DFT results

formula	space group	method	result
HgNiPaSe3	P-1, No. 2	HSE06	calculated Eg (direct) 1.22 eV; calculated fundamental gap including spin–orbit effects 1.15 eV
LaIBr2	Cmcm, No. 63	r2SCAN+rVV10	bromine 4p band centre (filled states only, valence band top at zero) -2.43 eV
CaY3Mg6	P21/m, No. 11	r²SCAN	electric field gradient Vzz at Ca -0.86 ×10²¹ V/m²; Ca quadrupolar asymmetry parameter ηQ 0.13; Ca NQCC (absolute value) 0.853 MHz; highest Ca NQR frequency 0.182 MHz
Rb3Mn2Cl7	I4/mmm, No. 139	r2SCAN+U+rVV10	m*_DOS (electrons) 5.2 m_e; effective conduction band density of states (300 K) 3e+20 per cm³; ΔE to next CB (same spin) 0.00 eV; hole effective mass 6.2 m_e; hole DOS effective mass 7.4 m_e; valence band effective density of states Nv at 300 K 5e+20 per cm³